Calculated properties

Compound & System & Method & Remark & Ca dopant segregation energy referenced to the mid-film position, negative for favorable segregation [eV per Ca] \\
\hline
a free-standing (001) film of 6 cation layers cut from monoclinic (P21/c) HfO2 & 2×1 cell, bare, doped with 1 Ca for Hf and 1 O vacancy per 53 Å² cell, dopants in the second cation layer & LDA on r2SCAN+rVV10 geometries & the same calculation in r2SCAN+rVV10 missed its lab check; includes a lasting rearrangement of the host; includes a move of the O vacancy to the surface & -0.949 \\
unsupported (001) nanosheet comprising 6 cationic layers of orthorhombic Pca21-ZrO$_{2}$ & polar axis c, 1×2 cell, with 2 × (OH⁻ added on the positive face and H⁺ added on the negative face), doped with 1 Ca for Zr and 1 O vacancy per 53 Å² cell, dopants in the outermost cation layer at the polarization's negative face & LDA on r2SCAN+rVV10 geometries & the same calculation in r2SCAN+rVV10 missed its lab check; includes a lasting rearrangement of the host; includes a rearrangement of a face with the dopants in the middle & -0.872 \\